First-principles data

[hybrid DFT (HSE06)] an O vacancy with added F near the interface of amorphous Al2O3 on amorphous In3GaZn2O8, 0.6 Å into the amorphous In3GaZn2O8 from interface 2 (remark: one site in one model; a lower structure may be missing; not checked against measurements): F binding energy relative to interstitial F 5.9 Å into a-In₃GaZn₂O₈, positive if bound, EF at the VBM of a-In₃GaZn₂O₈ = 2.23 eV, binding energy (positive if bound) relative to interstitial F 5.9 Å into the amorphous In₃GaZn₂O₈, Fermi level at mid-gap of amorphous In₃GaZn₂O₈ = 2.23 eV, F dissociation energy to interstitial F 5.9 Å into a-In₃GaZn₂O₈, EF at the CBM of a-In₃GaZn₂O₈ = 2.23 eV
[transition-state theory on HSE06-D3(BJ)//r2SCAN+rVV10] amorphous Al2O3 with 7.2 OH per nm², bis(ethylcyclopentadienyl)ruthenium adsorbed on a full inhibitor layer of aniline (bound by aniline + OH* → C6H6N* + H2O; 4.5 per nm²), 1.11 nm² cell (remark: not checked against measurements; one patch of a glass that a learned potential made; the slab has a lower form; with estimated vibrations): Arrhenius activation energy of molecular desorption at 250 °C = 0.62 eV, log10 of the rate constant for non-dissociative desorption in s⁻¹ at 150 °C = 10.9, log10 of the rate constant for non-dissociative desorption in s⁻¹ at 250 °C = 12.3